mBEEF gives the (100) surface of NbFeNiGa [I-4m2] (5.8 Å film) a calculated energy gap of 0.00 eV.

DFT (PBEsol) gives the (001) β-lithium aluminum hydride surface (7.8 Å film) a calculated energy gap of 4.02 eV.

HISS+SOC gives double perovskite Ba2CaTeO6 a calculated energy gap of 6.37 eV.

HSE06 hybrid DFT gives the (110) tetragonal Sc-Zr-In-Ga compound ScZrInGa surface [#99] (8.7 Å film) a calculated energy gap of 0.00 eV.